According to LAK, CoPd2NiGe4 (space group Pm) has a DOS within ~0.2 eV of E_F of 0.276 states/eV per atom.

According to PBE, Ba3ZrSn2O9 (space group P4/mmm, tetragonal) has a static dielectric constant ε_0 of 32.0.